Calculated properties

According to r2SCAN, the Fe_Ti defect (site 4 of 7) in HfTi7C4N4 (R3m, No. 160) (dopant: Fe, 14.3%) has a cell parameter a of 3.052 Å, a lattice parameter c of 58.81 Å, a mean distance between the dopant and its 6 nearest neighbours of 2.081 Å and a relative change in mean atomic volume of -2.171 %.
According to SOGGA11, TiAu2Sn (P4/mmm, No. 123) has a D(E) averaged from about 0.4 eV below to about 0.4 eV above EF of 0.687 states/eV per atom.
At the RPA@r2SCAN level, V3Ni2Ir (C2/m, No. 12) shows an E_form of -0.3 eV atom⁻¹.
According to MS0, SnPb2TeO4Br2 (Amm2, No. 38) has a harmonic mean of the directional hole effective masses of 1.264 m_0.
According to PBEsol, a (010)-oriented surface of FeIr3Zn2 (Cmmm, No. 65) (19.0 Å thick layer) has a D(E) averaged from about 0.2 eV below to about 0.2 eV above EF of 0.729 states/eV per atom, a spin polarisation of the electronic states near the Fermi level of 23.60 % and a highest spin moment of any atom of 3.014 μ_B.
According to SCAN+rVV10, Sr3Sn5 (Cmcm, No. 63) has a D(E) averaged from about 0.4 eV below to about 0.4 eV above EF of 0.390 states/eV per atom.
At the r2SCAN+SOC level, delta-Pd2Al3 shows a D(E) averaged from about 0.4 eV below to about 0.4 eV above EF of 0.228 states/eV per atom.
At the HSE06 level, a two-dimensional (2D) nanosheet of GeSb2Te4 (Pbam, No. 55) (1L) shows a calculated lowest direct bandgap of 1.333 eV.
According to PBEsol, VAu8 (I4/mmm, No. 139) (remark: not the ground state) has a vt (polycrystal) of 1.089 km/s and a Debye temperature from elastic constants of 144.1 K.
At the r2SCAN+D3(BJ) level, the neutral Va_Se defect (site 3 of 4) in W3VS4Se4 (P3m1, No. 156) (36-atom supercell) shows a D(E) averaged from about 0.4 eV below to about 0.4 eV above EF of 0.110 states/eV per atom, a spin polarisation of the electronic states near the Fermi level of -41.56 %, a total spin magnetic moment of the cell of 2.844 μ_B and a highest spin moment of any atom of 0.964 μ_B.
At the PBEsol level, AgAu2Ge (Cmcm, No. 63) shows an E_form of 0.0 eV atom⁻¹.
According to PBEsol, a neutral Cu vacancy in Ni3Cu (Cmmm) (32-atom cell) has a D(E) averaged from about 0.4 eV below to about 0.4 eV above EF of 1.530 states/eV per atom, a spin polarisation of the electronic states near the Fermi level of -46.13 %, a total spin magnetic moment of the cell of 11.86 μ_B and a highest spin moment of any atom of 0.601 μ_B.